DFT results

Task: estimate the LDA result for a Ge atom occupying an Al lattice site (site 3 of 3) in ordered Ga0.625Al0.375Se in #156 (1 out of 9).
Answer: calculated occupied-unoccupied gap 0.000 eV

Q: What does PBE give for the (100) surface of epsilon-Ag3Sn in Pmmn (7.3 Å film)?
A: The density of states within about 0.2 eV of the Fermi energy is 0.323 states/eV per atom.

Task: estimate the PW91 result for the (111) surface of Au3Cd in Pm-3m (9.7 Å film) (remark: doubtful: it includes the strain energy of another functional's geometry).
Answer: surface formation energy 0.62 J/m²

As measured, In (I4/mmm) has a mean surface energy of 0.674 J/m² (high temperature, near melting point).
Q: What does PET-OMat-S (machine-learned potential) give for a (1 0 1)-oriented surface of body-centered tetragonal In (11.1 Å thick)?
A: The surface formation energy is 0.25 J/m².